Simulation summary

compound; symmetry; case; functional; mean atomic volume [Å^3/atom]
Cd3Zn2Se2Te3; #44; ε_biax = +2% in the (010) plane; r²SCAN; 30.5
YAgSe2; C2; -; PBEsol; 23.8